Computed values

Compound; Space group; System; Functional; Remark; Formation energy [eV]
La₅InTe₄; I4/m; neutral Inᵢ defect, pure-element reservoirs, 30-atom supercell; optB88-vdW; -; 2.79
ordered Mg₀.₅Hg₀.₅S; R3̄m; neutral Mg_Hg defect, pure-element reservoirs, 28-atom supercell; r2SCAN; -; -1.08
Y₃Zn; P4/mmm; neutral v_Y defect (4-fold site), 32-atom host supercell, Y-rich regime; r2SCAN; -; 2.13
TaNb₂Mo₃; Pmma; neutral Ta_Mo defect (site 2 of 3), pure-element reservoirs, 24-atom supercell; PET-MAD-S 1.6 (machine-learned potential); -; -0.10
Ti2CoAl2; I4mm; neutral Al vacancy (12-fold site), 25-atom cell, from the pure elements; LDA; doubtful: it includes the strain energy of another functional's geometry; 3.14
Ge₂Si₃C₂; Cm; neutral v_Ge defect (site 3 of 4), pure-element reservoirs, 42-atom supercell; rMS-RPBEl; doubtful: it includes the strain energy of another functional's geometry; 4.08
Hf₅Pt₃; I4/mcm; neutral v_Hf defect (15-fold site), 32-atom host supercell, Hf-rich regime; mBEEF; doubtful: it includes the strain energy of another functional's geometry; 2.85
Hf₃Zr₂C₄N; R3̄m; neutral v_Hf defect (site 1 of 2), pure-element reservoirs, 30-atom supercell; rMS-RPBEl; doubtful: it includes the strain energy of another functional's geometry; 9.05
SrLa₂AlO; P4/mmm; neutral Sr_Al defect, pure-element reservoirs, 30-atom supercell; PBEsol; -; 2.68
ordered Zr₀.₅Ti₀.₅WSi₄; C222; neutral Zr_W defect, pure-element reservoirs, 24-atom supercell; WC; doubtful: it includes the strain energy of another functional's geometry; -0.81
Au2Zn2In; I4/mmm; neutral Zn-on-In antisite, 25-atom cell, from the pure elements; HSE06; doubtful: it includes the strain energy of another functional's geometry; 0.29
Y4SnC2Bi; P-6m2; neutral C vacancy, 32-atom cell, from the pure elements; r²SCAN+D3(BJ); -; 1.86
Ca₂Pd₃AuAs₄; P4̄m2; neutral v_As defect (site 3 of 3), pure-element reservoirs, 40-atom supercell; PBEsol; doubtful: it relaxed to a cell whose proportions differ from the given one's by over 8%; 2.10
CaTi2IrO8; Cmmm; neutral Ir-on-Ti antisite, 24-atom cell, from the pure elements; HSE06; doubtful: it includes the strain energy of another functional's geometry; 7.22
BaAg₂AlSe₄; I222; neutral Ag_Al defect, pure-element reservoirs, 32-atom supercell; r²SCAN+D3(BJ)-ATM; -; 3.84
Ti₄RuNi₃Si₄; Pm; neutral Si_Ti defect (site 2 of 4), pure-element reservoirs, 24-atom supercell; r²SCAN+SOC; -; 2.64